crystal; space group; method; result
Ba2Sr2Zn3; R-3m; r²SCAN; "magnetization 0.013 T; spin polarization of the density of states at the Fermi level 3 %"
Nb3Mn8Zn; Cm; r²SCAN; "magnetization 0.060 T; spin polarization of the density of states at the Fermi level 15 %"
Li4Mn3HfS8; R-3m, No. 166; r²SCAN; "magnetization 0.16 T; spin polarization of the density of states at the Fermi level 26 %"
CsGdNb6Cl18; R3, No. 146; r²SCAN+rVV10; magnetization 0.13 T
U2VSe6; C2/m, No. 12; r²SCAN+rVV10; "magnetization 0.23 T; spin polarization of the density of states at the Fermi level 100 %"
LiSrEuTeO6; Pc, No. 7; r²SCAN; magnetization 0.57 T
K4VP2S9; Pna21; r²SCAN+rVV10; magnetization 0.028 T
NiP4O11; P-1, No. 2; r²SCAN+U; magnetization 0.12 T
Rb2PuBr2Cl4; C2/m, No. 12; r²SCAN+U; magnetization 0.15 T
Co5RhGa6; Cmmm, No. 65; r²SCAN; "magnetization 0.019 T; spin polarization of the density of states at the Fermi level -2 %"
Sr3MnN4; P1; r²SCAN; "magnetization 0.088 T; spin polarization of the density of states at the Fermi level 100 %"
MgPuBr4; P2/m, No. 10; r²SCAN+rVV10; magnetization 0.39 T
K3LiCr2Cl9; P-3m1, No. 164; r²SCAN+U; magnetization 0.23 T
C12H24CuN10O8; P-1; r²SCAN+rVV10; magnetization 0.024 T
AgMg2GeSe4; I-42m, No. 121; r²SCAN+rVV10; "magnetization 0.040 T; spin polarization of the density of states at the Fermi level 6 %"
CrMnRuSi; F-43m, No. 216; r²SCAN; "magnetization 0.23 T; spin polarization of the density of states at the Fermi level 95 %"